Calculated properties

HfO2 (space group Pca21), C on Hf's site by r²SCAN → nearest-neighbour distance d_NN of C (neighbour: O), charge -2 1.30 Å, C dopant offset from the lattice site at q = -2 1.64 Å, nearest-neighbour distance d_NN of C (neighbour: O), charge -3 1.37 Å, C dopant offset from the lattice site at q = -3 1.57 Å